crystal & symmetry & system & theory & remark & result \\
\hline
TaNb$_2$CN$_2$ & Immm, #71 & - & r2SCAN+rVV10 & - & D(E) averaged from about 0.4 eV below to about 0.4 eV above E$_F$ 0.421 states/eV per atom \\
Hf$_2$Ta$_2$VC$_5$ & R3m, #160 & N incorporated on the C sublattice (site 4 of 5), 20% N doping & r2SCAN & - & D(E) averaged from about 0.4 eV below to about 0.4 eV above E$_F$ 0.289 states/eV per atom \\
LiLaVO$_4$ & P4/nmm, #129 & - & PBE & doubtful & D(E) averaged from about 0.4 eV below to about 0.4 eV above E$_F$ 0.400 states/eV per atom; near-E$_F$ spin polarization 79.10 % \\
TaSi5C6 & P3m1 & P substituting for C (site 1 of 6), 16.7% P & r2SCAN & doubtful: the average over energy may be far from the value at the Fermi level itself, and can even change the other way & D(E) averaged from about 0.4 eV below to about 0.4 eV above E$_F$ 0.155 states/eV per atom \\
Ti2Ru2IrRhAl2 & I4mm & - & LDA & - & D(E) averaged from about 0.4 eV below to about 0.4 eV above E$_F$ 0.311 states/eV per atom \\
Hf5Zr & P-6m2 & W substituting for Hf (site 2 of 3), 1 in 20 & PBE & - & D(E) averaged from about 0.4 eV below to about 0.4 eV above E$_F$ 0.961 states/eV per atom \\
W$_2$MoSi$_6$ & Fmmm, #69 & neutral Si-on-W antisite, supercell of 27 atoms & LDA & - & D(E) averaged from about 0.4 eV below to about 0.4 eV above E$_F$ 0.239 states/eV per atom \\
δ-Pd$_2$Al$_3$ & P$\bar{3}$m1, #164 & neutral Al-on-Pd antisite, supercell of 30 atoms & r2SCAN & - & D(E) averaged from about 0.4 eV below to about 0.4 eV above E$_F$ 0.200 states/eV per atom \\
Ga13Ge2 & R-3m & Cl substituting for Ga (next to 2 Ge), 1 in 26 & PBE & doubtful & D(E) averaged from about 0.4 eV below to about 0.4 eV above E$_F$ 0.271 states/eV per atom \\
Si$_3$CGe$_2$ & P3m1, #156 & P incorporated on the Ge sublattice (site 2 of 2), 12.5% P doping & GFN1-xTB (tight binding) & - & D(E) averaged from about 0.4 eV below to about 0.4 eV above E$_F$ 0.160 states/eV per atom \\
Mn$_6$SnBi & P$\bar{6}$m2, #187 & neutral Mn monovacancy (12-fold site), supercell of 24 atoms & PBE & - & D(E) averaged from about 0.4 eV below to about 0.4 eV above E$_F$ 0.984 states/eV per atom; near-E$_F$ spin polarization 16.34 %; net spin magnetization integrated over the cell 31.83 Bohr magnetons; maximum site-projected spin moment 2.747 Bohr magnetons \\
gamma-molybdenum monocarbide & P$\bar{6}$m2, #187 & neutral N at an interstitial site, supercell of 36 atoms & PW91 & - & D(E) averaged from about 0.4 eV below to about 0.4 eV above E$_F$ 0.228 states/eV per atom \\
NbW2MoSe8 & Pmm2 & Cl substituting for Se (site 1 of 4), 1 in 16 & GFN1-xTB (tight binding) & - & D(E) averaged from about 0.4 eV below to about 0.4 eV above E$_F$ 0.539 states/eV per atom \\
YSc & P$\bar{6}$m2, #187 & ε$_{biaxial}$ = -2.4%, strain plane (0001) & PBEsol & - & D(E) averaged from about 0.4 eV below to about 0.4 eV above E$_F$ 1.698 states/eV per atom \\
HfGeSi & F222, #22 & - & PBE & - & D(E) averaged from about 0.4 eV below to about 0.4 eV above E$_F$ 0.307 states/eV per atom \\
HfTiN & Cmmm, #65 & neutral N monovacancy (next to 4 Hf and 2 Ti), supercell of 24 atoms & PBE & - & D(E) averaged from about 0.4 eV below to about 0.4 eV above E$_F$ 0.567 states/eV per atom \\